## amorphous-phase InGaZnO4, O atom (bonded to 1 Ga and 2 Zn; 2.85 Å from the defect) at an O vacancy holding one H (charge +1; as H on metal; the missing O was bonded to 2 Ga and 1 Zn; nearest metals Ga at 1.8 Å, Zn at 2.0 Å, Ga at 2.8 Å, In at 2.9 Å and In at 3.4 Å)
r2SCAN meta-GGA results
remark: such values missed their lab check; a learned potential made the glass; includes a lasting rearrangement of the glass; the sign means little, as η is near 1
NQCC C_Q for ¹⁷O: 3.16 MHz
EFG asymmetry parameter η: 0.96